Calculated properties

Crystal; Symmetry; Functional; Result
FrTaCl6; C2/c; r²SCAN+rVV10; "nearest neighbours (Ta–Cl) 2.36 Å; nearest neighbours (Fr–Cl) 3.59 Å"
SrCaMgCl6; P-31c, trigonal; r²SCAN+rVV10; "nearest neighbours (Mg–Cl) 2.51 Å; nearest neighbours (Ca–Cl) 2.71 Å; nearest neighbours (Sr–Cl) 2.90 Å"
K2U2O7; Imma, orthorhombic; r2SCAN meta-GGA; "nearest neighbours (U–O) 1.87 Å; nearest neighbours (K–O) 2.64 Å"
Mn2PtSe6; C2/m, monoclinic; r²SCAN+rVV10; "nearest neighbours (Mn–Se) 2.48 Å; nearest neighbours (Pt–Se) 2.50 Å"
HoGa3; R-3m; r2SCAN meta-GGA; "nearest neighbours (Ga–Ga) 2.65 Å; nearest neighbours (Ho–Ga) 2.93 Å"
TlCu2Br2Cl; Cmcm; r²SCAN+rVV10; "nearest neighbours (Cu–Br) 2.40 Å; nearest neighbours (Cu–Cl) 2.44 Å; nearest neighbours (Tl–Br) 3.36 Å"
MgGaBi; Pnma, orthorhombic; r²SCAN+rVV10; "nearest neighbours (Mg–Bi) 2.93 Å; nearest neighbours (Ga–Bi) 2.95 Å"
Tl2PaSb2Se6; C2/m, monoclinic; r²SCAN+rVV10; "nearest neighbours (Pa–Se) 2.87 Å; nearest neighbours (Sb–Se) 2.87 Å; nearest neighbours (Tl–Se) 3.24 Å"
TlVO2(SO4)·3H2O; P21, monoclinic; r2SCAN meta-GGA; "nearest neighbours (H–O) 0.97 Å; nearest neighbours (S–O) 1.45 Å; nearest neighbours (V–O) 1.61 Å; nearest neighbours (Tl–O) 2.89 Å"
YPuTe2; R-3m, rhombohedral; r²SCAN+rVV10; "nearest neighbours (Y–Te) 3.08 Å; nearest neighbours (Pu–Te) 3.14 Å"
TiRhZn; Cmcm; r2SCAN meta-GGA; "nearest neighbours (Zn–Zn) 2.51 Å; nearest neighbours (Ti–Rh) 2.60 Å"
RbNiU2S4; Cmcm, orthorhombic; r2SCAN meta-GGA; "nearest neighbours (Ni–S) 2.26 Å; nearest neighbours (U–S) 2.67 Å; nearest neighbours (Rb–S) 3.22 Å"
C4H6Cl4N2Zr; P21/c, monoclinic; r²SCAN+rVV10; "nearest neighbours (C–H) 1.09 Å; nearest neighbours (C–N) 1.15 Å; nearest neighbours (Zr–N) 2.30 Å; nearest neighbours (Zr–Cl) 2.39 Å"
AgPu(PO4)2; P-1; r²SCAN+U; "nearest neighbours (P–O) 1.51 Å; nearest neighbours (Ag–O) 2.08 Å; nearest neighbours (Pu–O) 2.20 Å"
U2VSe6; C2/m, monoclinic; r²SCAN+rVV10; "nearest neighbours (V–Se) 2.55 Å; nearest neighbours (U–Se) 2.71 Å"
CeOF2; P4/mmm; r2SCAN meta-GGA; "nearest neighbours (Ce–O) 2.08 Å; nearest neighbours (Ce–F) 2.28 Å"
RbNa2PtF8; P2/m, monoclinic; r2SCAN meta-GGA; "nearest neighbours (F–F) 1.95 Å; nearest neighbours (Pt–F) 1.95 Å; nearest neighbours (Na–F) 2.26 Å; nearest neighbours (Rb–F) 2.78 Å"
Cs6ScS4; P63mc, hexagonal; r²SCAN+rVV10; "nearest neighbours (Sc–S) 2.46 Å; nearest neighbours (Cs–S) 3.52 Å"
KYCl4; P2/c, monoclinic; r²SCAN+rVV10; "nearest neighbours (Y–Cl) 2.53 Å; nearest neighbours (K–Cl) 3.04 Å"
MnCr2AsO8; Cmmm; r²SCAN+U; "nearest neighbours (As–O) 1.83 Å; nearest neighbours (Mn–O) 1.87 Å; nearest neighbours (Cr–O) 1.89 Å"
IrGa; P213, cubic; r2SCAN meta-GGA; nearest neighbours (Ir–Ga) 2.50 Å
C2H18N18; P-1, triclinic; r²SCAN+rVV10; "nearest neighbours (H–N) 1.02 Å; nearest neighbours (N–N) 1.27 Å; nearest neighbours (C–N) 1.34 Å"
Fr3IBr2; P-3m1, trigonal; r²SCAN+rVV10; "nearest neighbours (Fr–Br) 3.70 Å; nearest neighbours (Fr–I) 3.88 Å"
MnCo3Ga2; Cmmm, orthorhombic; r2SCAN meta-GGA; "nearest neighbours (Co–Ga) 2.43 Å; nearest neighbours (Mn–Co) 2.49 Å"